Calculated properties

crystal  symmetry  case  theory  remark  result
amorphous InGaZnO4 of low density (4.75 g/cm³)  -  O atom (bonded to 2 In, 1 Ga and 1 Zn at 1.95 to 2.29 Å), defect-free, quenched sample 4  r2SCAN with semicore states  such values missed their lab check; a learned potential made the glass  ¹⁷O quadrupole coupling constant (C_Q) 3.14 MHz
thermal ALD of CuAl2 on Al-terminated θ-CuAl2(001) from Cu(hfac)(vtms), then Al(CH3CH(CH2)CH3)3  -  doses: 10 Pa for 2 s then 100 Pa for 10 s, with 5 s purges, hfac: hexafluoroacetylacetonate, vtms: vinyltrimethylsilane, SiC5H12  a mean-field microkinetic model on optB88-vdW//rev-vdW-DF2 (worse than guessing on published processes)  this model missed its lab check; the model has no sink for the precursor's carbon, so any that stays limits growth; saturation is unsure, as dense layers rebuild the surface; the cycles deposit an excess of the co-reactant's metal, with solid C favoured; the co-reactant alone keeps depositing its own metal  net GPC (Al, 400 °C) 2.8 atoms/nm²; net GPC (Cu, 400 °C) 0.00 atoms/nm²
the aqueous equilibrium [NiF3(H2O)3]⁻ + F⁻ ⇌ [NiF4(H2O)2]²⁻ + H2O  -  -  r2SCAN-D4/SMD//B3LYP-D4 with 12 explicit outer waters  the same calculation in ωB97M-V/SMD missed its lab check; the method's mean absolute error on like measurements is 1.9 log units; a species may have a lower form  log₁₀ K$_{bind}$ (25 °C) -2.6
SiO$_{2}$(101) (α-cristobalite, 4.9 single silanols/nm²)  -  band of the symmetric C-H stretch of CH3 bonded to N (2 modes per cell) at the reacting site after the step O-H* + Mo(NtBu)2(NMe2)2 → O-Mo(NtBu)2(NMe2)* + HNMe2, simulation cell of 1.6 nm²  DFT (PBEsol)  not checked against measurements; the product may have lower forms  surface-normal component of the infrared intensity per cell 21 km/mol
Sc_Al–O_N complex at the 180° domain wall lying in the (21$\bar{3}$0) plane of wurtzite AlN  -  IDB* wall with one kink per 2.5 unit cells, moving by kink propagation, q = +1, defect sites (0.333, 0.667, 0) and (0.333, 0.667, -0.5) in the non-polar parent cell, wall area per defect 82 Å²  r2SCAN+rVV10  -  distance from O to its nearest bonded neighbor in the preferred domain 1.92 angstrom; AIM charge of O (Bader partitioning) in the domain of lowest energy -1.72 e
hydroxylated (001) surface of monoclinic HfO$_{2}$ with 7.6 bridging OH groups per nm²  -  band of the O-H stretch of hydrogen-bonded OH bonded to two Hf (the lower in wavenumber of 2 such; one mode per cell) at the reacting site after the step O-H* + HfCl4 → O-HfCl3* + HCl, simulation cell of 1.1 nm²  rev-vdW-DF2  not checked against measurements; the product may have lower forms  surface-normal component of the infrared intensity per cell 2.0 km/mol
amorphous In-Ga-Zn oxide (In:Ga:Zn = 3:1:1)  -  O atom (bonded to 2 Ga; 3.18 Å from the defect) at interstitial H (charge -1; as H on metal; nearest metals In at 1.8 Å, In at 2.2 Å, Ga at 2.9 Å, In at 3.0 Å and Zn at 3.7 Å)  DFT (r2SCAN)  not checked against measurements; a learned potential made the glass; usually not the lowest form at this charge; includes a lasting rearrangement of the glass; without the cell's charged background, about 0.2 eV higher per unit of positive charge; with the core hole its sign may differ  initial-state O 1s core-level shift (CLS) from the mean O binding energy in the defect-free film -0.65 eV; initial-state O 1s core-level binding energy shift relative to the same atom in the defect-free structure -0.03 eV
cubic Rh  Fm$\bar{3}$m  impurity-diffusion jump of one rhenium atom into a neighboring rhodium vacancy, jump distance 2.69 Å, fractional displacement (0, 0.5, 0.5)  DFT (PBEsol)  not checked against measurements; not relaxed in its magnetic state  migration energy E$_{m}$ 2.83 eV
gaseous SnCl4(OH2)⁻  -  doublet, in loosely held pieces, anion of: aquatetrachlorotin  ωB97X-D3(BJ)  -  distance between the closest pair of tin and chlorine atoms 2.374 angstrom; tin–oxygen distance 4.252 angstrom
the gas-phase abstraction MoH2Cp2 + NH2 → MoHCp2 + NH3  -  -  ωB97M-V//ωB97X-D3(BJ)  -  κ$_{Eckart}$ (highest TS, 100 °C) 1; κ$_{Eckart}$ (highest TS, 200 °C) 1; κ$_{Eckart}$ (highest TS, 300 °C) 1; κ$_{Eckart}$ (highest TS, 400 °C) 1
clean Ru(0001)  -  reaction [C4H10O3P]H* + MoCl5 → [C4H10O3P]MoCl4* + HCl at a full inhibitor layer of butylphosphonic acid (bound by BuPO3H2 → PC4H10O3* + ½ H2; 5.7 per nm²), supercell area of 1.57 nm²  optB88-vdW//r2SCAN+rVV10  not checked against measurements; from a constrained structure, not a true saddle; the reference layer relaxed to a lower form  saddle-point energy relative to the isolated reactants 2.61 eV
AlCl3 on Si(100)(2×1) with a single OH and a single H on each dimer, the OH groups aligned on one side of the row  -  molecular adsorption, coverage 0.85 nm⁻²  RPBE-D3//r2SCAN+rVV10  not checked against measurements; counts from the monomer, though the vapour can be largely dimers  E$_{ad}$ (negative values indicate attraction to the surface) -1.67 eV